Computed values

Formula; Space group; Case; Method; Remark; Result
alpha-alumina; -; Ca_Al-Mg_Al associate, lowest-energy configuration for each charge state; DFT-HSE06; "the pair may not be bound; not checked against measurements"; "relaxation volume for q = -2, EF at the VBM 17.7 Å3; trace of the relaxation volume tensor for q = -2, EF at the CBM 1.2 Å3; formation energy shift per percent of tensile biaxial (001) strain, q = -2, at EF = EV -701 meV/%; dE_f/dε for uniaxial stress ∥ [100] (ε > 0 in tension, q = -2, EF = E_VBM, min. over orientations) -259 meV/%; max. dE_f/dε over orientations (uniaxial stress ∥ [100], tensile ε > 0, q = -2, EF = E_VBM) -234 meV/%"
monoclinic zirconia; P2_1/c; C_O-Ti_Zr associate, lowest-energy configuration for each charge state; DFT-HSE06; not checked against measurements; "relaxation volume for q = +4, EF at the VBM 8.7 Å3; trace of the relaxation volume tensor for q = +4, EF at the CBM 6.4 Å3; formation energy shift per percent of tensile biaxial (001) strain, q = +4, at EF = EV -58 meV/%; strain derivative of the defect formation energy under uniaxial tension along [100], charge state +4, Fermi level at the VBM 70 meV/%"